First-principles data

| crystal | space group | functional | result |
|---|---|---|---|
| CaAl$_2$Si$_2$O$_7$(OH)$_2$·H$_2$O | Cmcm | r2SCAN | average net Bader charge per Ca atom 1.67 e; average net Bader charge per Al atom 2.60 e; average net Bader charge per H atom 0.63 e; average net Bader charge per Si atom 3.32 e; average net Bader charge per O atom -1.60 e |
| CaAuZnAl2 | Imm2 | r2SCAN | average net Bader charge per Ca atom 1.42 e; average net Bader charge per Au atom -2.22 e; average net Bader charge per Zn atom -0.36 e; average net Bader charge per Al atom 0.58 e |